{"compound": "ordered NaMgBr₁.₅Cl₁.₅", "space_group": "R3, No. 146", "method": "r2SCAN, at 0 K, by one route", "spontaneous polarization Ps [μC cm⁻²]": 16.4}
{"compound": "tungsten sulfide tetrabromide (WSBr₄)", "space_group": "I4, No. 79", "method": "r2SCAN+D4, at 0 K, by one route", "spontaneous polarization Ps [μC cm⁻²]": 50.2}
{"compound": "strontium niobium oxynitride (SrNbO₂N)", "space_group": "I4cm, No. 108", "method": "r2SCAN, at 0 K, by one route", "spontaneous polarization Ps [μC cm⁻²]": 81.5}
{"compound": "CuI₇", "space_group": "P1, No. 1", "method": "r2SCAN+rVV10, at 0 K, by one route", "spontaneous polarization Ps [μC cm⁻²]": 23.0}
{"compound": "BiCdO₃", "space_group": "R3, No. 146", "method": "vdW-DF3-opt2, at 0 K, by one route", "spontaneous polarization Ps [μC cm⁻²]": 56.2}
{"compound": "antimony sesquioxide (Sb₂O₃)", "space_group": "Cc, No. 9", "method": "r2SCAN+rVV10, at 0 K, by one route", "spontaneous polarization Ps [μC cm⁻²]": 54.5}
{"compound": "CsKSn₂O₃", "space_group": "Cm, No. 8", "method": "r2SCAN, at 0 K, by one route", "spontaneous polarization Ps [μC cm⁻²]": 2.1}
{"compound": "ordered K₂.₅Na₀.₅OCl", "space_group": "Amm2, No. 38", "method": "r2SCAN+rVV10, at 0 K, by one route", "spontaneous polarization Ps [μC cm⁻²]": 2.3}
{"compound": "PbHg₂I₃Cl₃", "space_group": "R3, No. 146", "method": "r2SCAN+rVV10, at 0 K, by one route", "spontaneous polarization Ps [μC cm⁻²]": 23.8}
{"compound": "Li₂CdMnF₆", "space_group": "R3, No. 146", "method": "r2SCAN+U, at 0 K, by one route", "spontaneous polarization Ps [μC cm⁻²]": 43.4}
{"compound": "N-phase sodium metaniobate", "method": "r2SCAN, at 0 K, by one route", "spontaneous polarization Ps [μC cm⁻²]": 57.2, "lab value": "NaNbO3 (Pbcm): spontaneous polarisation 11.7 μC/cm²"}
{"compound": "AgZnScS3", "space_group": "R3m", "method": "PBEsol, at 0 K, by one route", "spontaneous polarization Ps [μC cm⁻²]": 5.0}